Computed values

| crystal | symmetry | functional | lattice parameter a [Å] | lattice constant b [Å] | c lattice constant [Å] | angle β between the conventional lattice vectors a and c [deg] |
|---|---|---|---|---|---|---|
| Si2CGe | Cm | PBEsol | 11.43 | 3.410 | 6.201 | 99.58 |